formula & symmetry & system & method & remark & result \\
\hline
CuAgP2Se2 & #26 & - & r²SCAN+D3(BJ) & - & density of states within about 0.4 eV of the Fermi energy 0.154 states/eV per atom \\
Ca6LaTe8 & #139 & V_Te⁰ center (6-fold site), 30-site supercell & DFT-HSE06 & - & density of states within about 0.4 eV of the Fermi energy 0.002 states/eV per atom \\
Pd18Tl2In25 & #160 & well-separated dopants & SOGGA & - & density of states within about 0.4 eV of the Fermi energy 0.281 states/eV per atom \\
VWSi4 & #123 & - & r²SCAN-L & - & density of states within about 0.4 eV of the Fermi energy 0.303 states/eV per atom \\
Hf2TiAl3 & #194 & - & HLE17 & - & density of states within about 0.4 eV of the Fermi energy 0.971 states/eV per atom \\
TiRhAs & Pnma & - & DFT-HSE06 & doubtful: the average over energy may be far from the value at the Fermi level itself, and can even change the other way & density of states within about 0.4 eV of the Fermi energy 0.229 states/eV per atom \\
MgAgCuIn & #216 & Zn_In center, sublattice concentration 1/8 & DFT-r2SCAN & - & density of states within about 0.4 eV of the Fermi energy 0.213 states/eV per atom \\
TiO & Pm & - & DFT (LDA) & - & density of states within about 0.4 eV of the Fermi energy 0.321 states/eV per atom \\
Y2AgZn3Ga4 & #115 & - & DFT-HSE06 & - & density of states within about 0.4 eV of the Fermi energy 0.303 states/eV per atom \\
Ta2Nb4MoC7 & #166 & - & DFT-r2SCAN & - & density of states within about 0.4 eV of the Fermi energy 0.379 states/eV per atom \\
MgRhCo2C & Pmmm & Al substituting for Mg, 1 in 6 & DFT-PBEsol & - & density of states within about 0.4 eV of the Fermi energy 0.774 states/eV per atom; spin polarization P close to the Fermi level -29.92 %; net spin magnetic moment per cell 5.076 μ_B; highest spin magnetic moment among all atomic sites 0.447 μ_B \\
PdCu5 & Cmmm & Cd substituting for Cu (site 1 of 3), 1 in 30 & DFT-HSE06 & - & density of states within about 0.4 eV of the Fermi energy 0.223 states/eV per atom \\
NbW3S3Se5 & Pm & neutral S vacancy (site 3 of 3), 24-atom cell & MS-PBEl & - & density of states within about 0.4 eV of the Fermi energy 0.303 states/eV per atom \\
V4MoCr3 & #47 & Vac_V⁰ center (next to 4 Cr and 4 Mo), 32-site supercell & DFT-PBEsol & - & density of states within about 0.4 eV of the Fermi energy 1.018 states/eV per atom \\
Hf2RhAu3 & #99 & V_Au⁰ center (next to 1 Au, 5 Hf and 4 Rh), 24-site supercell & DFT-r2SCAN & - & density of states within about 0.4 eV of the Fermi energy 0.417 states/eV per atom \\
NbPd14Al & #123 & V_Pd⁰ center (site 4 of 5), 32-site supercell & r²SCAN+SOC & - & density of states within about 0.4 eV of the Fermi energy 0.862 states/eV per atom \\
BaLaSb & I4/mmm & - & r²SCAN+SOC & - & density of states within about 0.4 eV of the Fermi energy 1.054 states/eV per atom \\
Mg3YZn3 & #176 & - & r²SCAN-L & - & density of states within about 0.4 eV of the Fermi energy 0.397 states/eV per atom \\
Ir7Al & #225 & V_Ir⁰ center (next to 12 Ir), 32-site supercell & rev-vdW-DF2 & - & density of states within about 0.4 eV of the Fermi energy 0.790 states/eV per atom \\
YbAgBi & #186 & As_Bi center, sublattice concentration 1/12 & optB86b-vdW & doubtful & density of states within about 0.4 eV of the Fermi energy 0.113 states/eV per atom \\
VTaGe & #189 & - & DFT-PBEsol & - & density of states within about 0.4 eV of the Fermi energy 0.751 states/eV per atom; spin polarization P close to the Fermi level -14.46 %; highest spin magnetic moment among all atomic sites 0.919 μ_B \\
In3Sn & #221 & - & DFT-HSE06 & doubtful & density of states within about 0.4 eV of the Fermi energy 0.492 states/eV per atom \\
TiAl2 & #194 & - & DFT-PBEsol & - & density of states within about 0.4 eV of the Fermi energy 0.505 states/eV per atom \\
rhombohedral Sb & #166 & Sc_Sb center, with 1.85% scandium & MS-B86bl & doubtful: the k-mesh, or the interpolation on it, may be too coarse & density of states within about 0.4 eV of the Fermi energy 0.195 states/eV per atom \\
Hf10In3Sb3 & #189 & Ga_In center, sublattice concentration 1/6 & DFT-r2SCAN & - & density of states within about 0.4 eV of the Fermi energy 0.565 states/eV per atom \\
ZnNbF6 & #149 & F_i⁰ center, 24-site supercell & DFT-PBEsol & - & density of states within about 0.4 eV of the Fermi energy 0.666 states/eV per atom \\
TaNiGe & Pnma & - & DFT (LDA) & - & density of states within about 0.4 eV of the Fermi energy 0.560 states/eV per atom \\
Zr3AlC2 MAX phase & #194 & Ca_Zr center (6-fold site), sublattice concentration 1/18 & r²SCAN+SOC & - & density of states within about 0.4 eV of the Fermi energy 0.293 states/eV per atom \\
TaCoCuAl & #99 & Au_Co center, sublattice concentration 1/8 & DFT-PBEsol & - & density of states within about 0.4 eV of the Fermi energy 0.648 states/eV per atom \\
Au14AgAl & P4/mmm & - & DFT-PBEsol & - & density of states within about 0.4 eV of the Fermi energy 0.301 states/eV per atom \\
infinite-layer SrCuO2 & #123 & As_Cu center, sublattice concentration 1/8 & DFT-r2SCAN & - & density of states within about 0.4 eV of the Fermi energy 0.186 states/eV per atom \\
WSnTe4 & #1 & - & BEEF-vdW & - & density of states within about 0.4 eV of the Fermi energy 0.602 states/eV per atom \\